First-principles data

HSE06 run on orthorhombic Al2AuTi3(100) slab [Cmmm], 7.8 Å film finished: work function = 4.1 eV
r2SCAN run on Pt2In3 [P-3m1], (0001) surface, 16.6 Å film (remark: doubtful) finished: work function = 4.2 eV
LDA run on trigonal CuNiSb2(10-10) slab [P-3m1], 14.0 Å film finished: work function = 4.7 eV
r2SCAN run on cubic SnAuCu(110) slab [F-43m], 4.3 Å film finished: work function = 4.3 eV
PBEsol run on CuFe2Zr3, (110) film, about 9 Å thick, with Ag for the outermost Cu finished: work function = 4.1 eV
HSE06 run on monoclinic Nb2Ti2CN3(010) slab [C2/m], 7.6 Å film finished: work function = 3.2 eV
PBEsol run on Au2Ag12In5 [C2/m], (010) surface, 7.7 Å film finished: work function = 4.5 eV
HSE06 run on monoclinic Ni3BaP2(100) slab [C2/m], 13.2 Å film finished: work function = 3.2 eV
MS1 run on tetragonal Ga2IrTi5(100) slab [I4/mmm], 9.0 Å film finished: work function = 4.5 eV
HISS run on Ba2Pt6SiAs [R-3m], (11-20) surface, 13.4 Å film finished: work function = 4.2 eV
PBEsol run on Zn5Pd2, (100) film, about 13 Å thick, with Mg for the outermost Zn finished: work function = 4.0 eV
EV93 run on orthorhombic SnAg5(100) slab [Cmmm], 8.4 Å film finished: work function = 3.6 eV
PBEsol run on half-Heusler LuPtSb [F-43m], (110) surface, 13.7 Å film finished: work function = 3.8 eV
LDA run on orthorhombic IrRuLa4(100) slab [Cmmm], 18.8 Å film finished: work function = 2.9 eV
r2SCAN run on rhombohedral AlGa2Ca4(10-11) slab [R-3m], 8.7 Å film finished: work function = 2.8 eV
PBEsol run on tetragonal RhTa(001) slab [P4/nmm], 6.0 Å film finished: work function = 4.1 eV
r2SCAN run on InNiY2, (110) film, about 7 Å thick (on the ordered crystal's own axes) finished: work function = 3.5 eV
r2SCAN+SOC run on rhombohedral Sn2Zn2LaMg2(11-20) slab [R-3m], 4.7 Å film finished: work function = 3.7 eV
LDA run on rhombohedral In2Sc2S(11-20) slab [R-3m], 8.7 Å film finished: work function = 3.4 eV
AM05 run on monoclinic Ru2Y4Mg3(110) slab [P2/m], 3.4 Å film finished: work function = 2.3 eV
HSE06 run on Fe2CoNi3 [Cmmm], (100) surface, 5.2 Å film finished: work function = 4.4 eV
PBEsol run on hexagonal Ga3CoZr2(10-10) slab [P63/mmc], 9.0 Å film finished: work function = 3.7 eV
vdW-DF2 run on monoclinic Cu2Ca2Si(010) slab [C2/c], 11.0 Å film finished: work function = 3.5 eV
r2SCAN+SOC run on tetragonal PtRh8(100) slab [I4/mmm], 8.1 Å film finished: work function = 4.4 eV
HSE06 run on monoclinic Al4Cu2Co(010) slab [Cm], 5.5 Å film (remark: doubtful) finished: work function = 4.1 eV
MVS run on tetragonal Bi2Ti(101) slab [I4/mcm], 11.2 Å film finished: work function = 4.1 eV
r2SCAN run on orthorhombic Ga4CoIrSc2(010) slab [Amm2], 6.1 Å film finished: work function = 4.3 eV
r2SCAN run on orthorhombic Ni3Mo(001) slab [Pmmn], 8.8 Å film finished: work function = 4.5 eV
PBEsol run on Zr3Au3Cu2 [P-62m], (10-10) surface, 11.9 Å film finished: work function = 4.5 eV
r2SCAN run on tetragonal Ga3Ti2(110) slab [P4/m], 8.8 Å film finished: work function = 3.7 eV
HSE06 run on tetragonal InAgLa4(110) slab [P4/mmm], 8.3 Å film finished: work function = 3.0 eV
r2SCAN run on rhombohedral Ni4MgP2(11-20) slab [R-3m], 5.6 Å film finished: work function = 4.6 eV